{"formula": "ScPtPdIn", "sg": "F-43m", "xc": "HSE06", "bulk modulus [GPa]": 142}
{"formula": "In3BSbAs3", "sg": "R3m", "xc": "PBEsol", "elastic Debye temperature [K]": 260.2}
{"formula": "Mg2Zn3S4Se", "sg": "Imm2", "xc": "PET-OMat-S (machine-learned potential)", "shear modulus (Hill average) [GPa]": 25.25, "Young's modulus (Hill average) [GPa]": 66.43, "Poisson's ratio (Hill average)": 0.316, "longitudinal speed of sound in a polycrystal [km/s]": 5.243, "transverse speed of sound in a polycrystal [km/s]": 2.722, "elastic Debye temperature [K]": 323.6}
{"formula": "Ni5GeSn", "sg": "P4/mmm", "xc": "TM", "formation energy [eV/atom]": -0.2}
{"formula": "TaNbAsP", "sg": "Pmm2", "xc": "r2SCAN-L", "volume [Å³/atom]": 17}
{"formula": "W2RuNi", "sg": "Pmm2", "xc": "AM05", "volume [Å³/atom]": 14}
{"formula": "Mo3W5", "sg": "Cmmm", "case": "in the Ta3W5 lattice", "xc": "SCAN+rVV10", "density of states within about 0.2 eV of the Fermi level [states/eV per atom]": 0.423}
{"formula": "CoCuSn8", "sg": "C222", "case": "on the lattice of CuPtSn8", "xc": "SevenNet-l3i5 (machine-learned potential)", "remark": "without LO-TO splitting", "highest zone-center phonon frequency [cm-1]": 146}
{"formula": "WMo2", "sg": "Cmme", "xc": "r2SCAN+SOC", "density of states within about 0.2 eV of the Fermi level [states/eV per atom]": 0.508}
{"formula": "Hf2SnS2Se4", "sg": "P3m1", "case": "uniaxially strained by +2% along [11-20]", "xc": "r2SCAN+D3(BJ)", "lowest optical phonon at the zone centre (negative if imaginary) [cm⁻¹]": 16.99}
{"formula": "hexagonal LiO", "sg": "P63/mmc", "case": "+3% shear strain between [0001] and [11-20]", "xc": "r2SCAN", "static dielectric constant": 9}
{"formula": "Sn3Zn2SeSTe3", "sg": "Cm", "xc": "HSE06", "mean distance from the Sn site to its first shell of neighbours [Å]": 3.062}
{"formula": "NiCu5", "sg": "C2/m", "xc": "HSE06", "volume [Å³/atom]": 12}
{"formula": "Li2LaAlO4", "sg": "I-42m", "xc": "PET-OMAD-S (machine-learned potential)", "volume [Å³/atom]": 11}
{"formula": "beta-KrF2", "case": "at 0.5 GPa", "xc": "HSE06", "computed band gap [eV]": 4.7}
{"formula": "Cd3Zn2Se2Te3", "sg": "Imm2", "case": "under biaxial strain of -1% in the (010) plane", "xc": "Stillinger-Weber (force field)", "lowest optical phonon at the zone centre (negative if imaginary) [cm⁻¹]": 41.03}
{"formula": "Fr5CuO2Po", "sg": "P4/mmm", "xc": "r2SCAN", "volume [Å³/atom]": 41}
{"formula": "Cd5S2SeTe2", "sg": "C2/m", "xc": "r2SCAN", "formation energy [eV/atom]": -0.6}
{"formula": "Ga3PAsN", "sg": "Imm2", "xc": "PBEsol", "elastic Debye temperature [K]": 410.1}
{"formula": "WVSi2", "sg": "P-6m2", "xc": "BEEF-vdW", "density of states within about 0.2 eV of the Fermi level [states/eV per atom]": 0.615, "mean Fermi velocity [10⁵ m/s]": 3.441}
{"formula": "HfSn3SSe7", "sg": "P3m1", "case": "(0001) biaxial strain, ε∥ = +2.4%, ε⊥ = 0", "xc": "rVV10", "lowest optical phonon at the zone centre (negative if imaginary) [cm⁻¹]": 12.86}
{"formula": "CaSrMgMoO6", "sg": "F-43m", "xc": "MS0", "remark": "doubtful", "mean electron effective mass [m_e]": 1.10}
{"formula": "Ta2ZrGe6", "sg": "C222", "xc": "SevenNet-l3i5 (machine-learned potential)", "formation energy [eV/atom]": -0.3}
{"formula": "CrNi2Ag", "sg": "P4/mmm", "case": "at 2.5 GPa", "xc": "MACE-MPA-0 (machine-learned potential)", "remark": "without LO-TO splitting", "highest zone-center phonon frequency [cm-1]": 265}